Simulation summary

F-terminated Si(111) with one F per top-layer Si atom, etch step F2(g) → F (on a further Si) + F (on its neighbour Si and a further Si), with the surface's Si-Si parted (the first reaction of F2 near the Si-Si back bond of (*Si)3SiF), 1.15 nm² surface cell by r2SCAN+rVV10 → ΔZPE of activation from the adsorbed state -0.02 eV, ΔZPE‡ (separated reactants → TS) 0.00 eV, ZPE correction to E<sub>ads</sub> before reaction 0.02 eV, zero-point energy correction to the reaction energy, from separated reactants to product 0.06 eV
otherwise clean Si(001)-2×1, with its top two layers of Ge, reaction Cl* + H* → HCl(g) (recombinative desorption) at the two atoms of one dimer (Ge-Cl and Ge-H), 2.36 nm² cell by r2SCAN+rVV10 → ZPVE correction to the activation barrier -0.09 eV, zero-point correction to ΔE<sub>rxn</sub>, to the separated products -0.06 eV